compound  symmetry  case  theory  result
KAlF4  Amm2  -  HSE06 hybrid DFT  calculated least direct gap 9.64 eV
Tl2CoPt3Se6  P-3m1  -  isotropic Eliashberg theory in r2SCAN  superconducting temperature by isotropic Eliashberg theory 0.0 K
BiTh3O2N2  P-4m2  -  r2SCAN meta-GGA  density 9.94 g/cm³; energy above competing phases 52 meV/atom; cohesive energy 7.02 eV/atom; states at Fermi level 0.09 per eV per atom
MnIrAl2  P4/mmm  -  r2SCAN meta-GGA  formation energy -0.7 eV per atom
PrMgPdZn3  Amm2  -  PBEsol, Reuss's bound at 300 K  Reuss bulk modulus at 300 K by PBEsol 78.5 GPa
Li3Pt3H4  P-3m1  -  r2SCAN meta-GGA  density 10.60 g/cm³; energy above competing phases 68 meV/atom; cohesive energy 3.54 eV/atom; states at Fermi level 0.15 per eV per atom
Zr4TiNb5Al2  Pm  -  r2SCAN meta-GGA  density 6.62 g/cm³; energy above competing phases 44 meV/atom; cohesive energy 5.72 eV/atom; states at Fermi level 0.86 per eV per atom
Cs2SeI4  I4/mmm  -  r2SCAN+rVV10  volume 46 Å³ per atom
SrC4O4  C2/m  -  r2SCAN meta-GGA  volume 14 Å³ per atom
LiTlO2  I4_1/amd  -  vdW-DF-cx  volume 12 Å³ per atom
TiP2  Pnma  -  DFT (PBEsol)  magnetic moment 0.0 μB per atom
Na3VO4  I-42m  -  r2SCAN meta-GGA  volume 14 Å³ per atom
Ti2Hg2C  P-3m1  -  r2SCAN meta-GGA  density 10.48 g/cm³; cohesive energy 4.14 eV/atom; states at Fermi level 0.403 per eV per atom
BaPb2Cl6  P-62m  -  an optimally tuned hybrid (PBE-based)  tuned share of exact exchange at short range 39.5 %; spread of the Wannier function that it's tuned on 1.67 Å²
YSbO4  P2/c  temperature: 300  Boltzmann equation in PET-MAD, on a structure that the potential relaxed and DFT didn't  mean lattice thermal conductivity at 300 K by the Boltzmann equation in a learned potential 6.91 W/(m K); lattice thermal conductivity in its best direction at 300 K by the Boltzmann equation in a learned potential 7.78 W/(m K); lattice thermal conductivity in its worst direction at 300 K by the Boltzmann equation in a learned potential 5.36 W/(m K); ratio of the best direction's lattice thermal conductivity to the worst's at 300 K by the Boltzmann equation in a learned potential 1.45; mean lattice thermal conductivity with one isotope of each element at 300 K by the Boltzmann equation in a learned potential 6.92 W/(m K); mean width of the phonons, as a share of their frequency, at 300 K by the Boltzmann equation in a learned potential 1.6 %
Na3TaO4  C2/m  -  HSE06, on the structure from r2SCAN  electronic permittivity in HSE06 2.58
LiLuO2  R-3m  -  HSE06 hybrid DFT  calculated least direct gap 6.31 eV; density 7.66 g/cm³; energy above competing phases 89 meV/atom
Sc6Nb2C5  R-3m  -  r2SCAN+rVV10  density 4.36 g/cm³; cohesive energy 6.65 eV/atom; states at Fermi level 0.40 per eV per atom
Mo2P3  P6_3/mmc  -  a learned potential, at 300 K with vibrations, on a structure that the potential relaxed and DFT didn't  volume at 300 K with vibrations by a learned potential 15.45 Å³ per atom
Mg5Rh8As3  Pm-3m  -  PBEsol, at 300 K with vibrations  volume at 300 K with vibrations by PBEsol 14.30 Å³ per atom
CaZn2O3  R3m  -  HSE06 hybrid DFT  magnetic moment 0.0 μB per atom
Sr2AlSiC6  P-6m2  -  DFT (PBEsol)  formation energy -0.2 eV per atom
TeSeO4  Ima2  -  HSE06 hybrid DFT  calculated least direct gap 4.31 eV
BaMg4SiSb2  R-3m  -  r2SCAN meta-GGA  electron effective mass 0.27 electron masses